Within r2SCAN, cubic Zr2FeRu (Fm-3m) is found to have a Weiss constant θ of 111 K. Within r²SCAN+U, monoclinic Eu2Zn2P3 (C2/m) is found to have a Weiss constant θ of 40 K. Within r2SCAN, tetragonal Sc2MnCuC (P4/mmm) (remark: With all its spins parallel, the crystal lies 229 meV per spin above this order in r2SCAN, which is far more than in the model. So its spins don't follow the model, and none of these values can be relied on) is found to have a Weiss constant θ of 703 K. hexagonal VNiGe (P6_3/mmc) was studied in r2SCAN, where its Weiss constant θ equals -453 K. tetragonal ordered Cs0.5Rb0.5EuSb (P4mm) was studied in r²SCAN+U, where its Weiss constant θ equals -13 K. monoclinic ordered GdCBr0.5Cl0.5 (Cm) was studied in r2SCAN, where its Weiss constant θ equals -22 K. MnRhO4 (I41md) was studied in r2SCAN, where its Weiss constant θ equals -11 K. orthorhombic Ba2MoO4 (Immm) was studied in r2SCAN, where its Weiss constant θ equals 27 K. orthorhombic ZrCo (Cmcm) was studied in r2SCAN, where its Weiss constant θ equals 1.2 K, its bandwidth of the spin-wave dispersion equals 681 meV and its max. magnon speed equals 140 km s⁻¹. CuFeCr4Se8 (F-43m) was studied in r2SCAN, where its Weiss constant θ equals -239 K. orthorhombic NbCoNi (Cmcm) was studied in r2SCAN, where its Weiss constant θ equals -330 K. rhombohedral CrSnO2 (R-3m) was studied in r2SCAN, where its Weiss constant θ equals 10 K.